Simulation summary

G0W0@r2SCAN run on Sr2Si3O8 in P21/c finished: theoretical smallest vertical QP gap minus fundamental QP gap (G₀W₀ without e–h interaction) = 0.00 eV
r²SCAN run on TaW4C5 in P63/mmc, dilute O impurity finished: enthalpy of solution of O substituting for C = -1.78 eV, enthalpy of solution of O substituting for C at the solubility limit = 2.13 eV, volume change per O atom substituting for C = 0.2 Å3
r²SCAN run on Ta7Sn2H in I4/mmm finished: formation energy = 0.05 eV atom⁻¹
HSE run on LiZn2AlS4 in Pc finished: theoretical direct band gap = 4.14 eV
HSE run on NaCu5S3 in Cmcm finished: theoretical direct band gap = 1.75 eV [observed: NaCu5S3 (P6322): optical gap = 0.49 eV (hydrothermally synthesised, diffuse reflectance)]
r2SCANh run on CuZn6Be6InS14 in R3 finished: formation energy = -1.01 eV atom⁻¹
a learned potential, on slabs that it relaxed and DFT didn't run on K2Si2O5 in I4/mcm finished: weighted surface energy ⟨γ⟩ from the Wulff construction (slabs optimised with an ML potential, not with DFT) = 0.32 J m⁻², relative area of the predominant {hkl} family on the equilibrium crystal shape (ECS), from MLIP-optimized slabs without DFT reoptimization = 84 %, Wulff shape flatness (MLIP-relaxed slabs, no DFT relaxation) = 1, equilibrium crystal shape (ECS) elongation from MLFF-relaxed slabs without DFT relaxation = 4.03, Wulff shape sphericity (MLIP-relaxed slabs, no DFT relaxation) = 0.71
r²SCAN run on CaLa4CeNb6O24 in P-1 finished: elastic shear modulus = 30 GPa, tensile modulus = 81 GPa
r²SCAN run on CsSrMnCrN4 in P21/m finished: density = 4.75 g/cm^3, decomposition energy ΔEd (compound minus competing phases) = 43 meV/atom, cohesive energy of the solid = 4.23 eV atom⁻¹
r²SCAN run on Ac3SiN4F in I4/mcm finished: average volume per atom = 15.8 Å³ per atom
r²SCAN run on Nb2O3 in P4/mmm finished: magnetic moment = 0.00 μB/atom
r²SCAN run on antiperovskite Ni3GaN finished: magnetic moment = 0.00 μB/atom
DD-RSH-CAM with spin-orbit coupling run on SrLaAlTiO6 in F-43m finished: theoretical difference between the lowest direct and fundamental band gaps (E_dir − Eg) in DD-RSH-CAM = 0.00 eV
r²SCAN run on SrZr3C2N2 in R-3m finished: elastic shear modulus = 141 GPa, tensile modulus = 340 GPa
r²SCAN run on TiVCo2SnBi in I-4, no spin finished: density = 8.90 g/cm^3, cohesive energy of the solid = 4.22 eV atom⁻¹
r²SCAN run on (001)-oriented Li2Sc3Zr5N9 surface in P2/m finished: workfunction = 2.52 eV
r2SCAN+rVV10 run on Tb3SbSe3 in I4132 (remark: 4f moments left out) finished: magnetic moment = 0.00 μB/atom
r2SCAN+rVV10 run on ordered CsMg0.7Zn0.3As in C222 finished: average volume per atom = 29.3 Å³ per atom
r²SCAN run on (010)-oriented B2CS surface in Pmc21 finished: specific surface energy = 0.28 J m⁻²
r²SCAN run on Ca2SnGe3O9 in P-1, neutral Ge vacancy finished: vacancy-induced Δμ_tot = 0.00 Bohr magnetons
r²SCAN run on (331)-oriented LiRhAl2 surface in Fm-3m finished: workfunction = 3.96 eV
r2SCAN+U run on Mn3Si2O(PO4)6 in P-31c finished: average volume per atom = 12.7 Å³ per atom
r²SCAN run on Rb2Ti(IO3)6 in R-3 finished: self-trapped electron level depth = 1.46 eV, EST (electron) = 0.65 eV, E_CBM − E_level for an electron self-trapped on titanium = 1.46 eV
r²SCAN run on (0001)-oriented ZrPt3 surface in P63/mmc finished: r2SCAN-calculated oxygen adsorption energy ΔE_O = 0.17 eV, CO adsorption energy (r2SCAN) = -1.46 eV, ΔE(O*) − ΔE(CO*) computed with r2SCAN = 1.63 eV
r2SCAN, against HSE06's band edges run on antifluorite K2O in Fm-3m, N at the O position finished: donor energy level below the bottom of the conduction band = 2.35 eV, EA − EV = 2.78 eV, depth of the defect's deepest level from the nearer band edge = 0.80 eV
r²SCAN run on Lu4Zr2Nb4GeC8 in P2/m finished: average volume per atom = 14.5 Å³ per atom
r2SCAN+rVV10 run on Cd14TiSe16 in Pma2 finished: density = 5.46 g/cm^3, decomposition energy ΔEd (compound minus competing phases) = 39 meV/atom, cohesive energy of the solid = 2.90 eV atom⁻¹
GGA-PBEsol run on Zn3Ga6SnGe2As3P9 in Cm finished: density = 4.57 g/cm^3, decomposition energy ΔEd (compound minus competing phases) = 15 meV/atom
r2SCAN+rVV10 run on TbYB4 in P6/mmm finished: average volume per atom = 12.2 Å³ per atom
r²SCAN run on (110)-oriented Zr2RuPd2 surface in I4/mmm finished: specific surface energy = 1.74 J m⁻²
G0W0@r2SCAN run on Tm7P3S6 in P-31m, against: TiO2 (remark: 4f levels left out) finished: theoretical G₀W₀ gap = 1.40 eV
HSE run on Ag2TeF6 in P42/mnm finished: theoretical direct band gap = 4.40 eV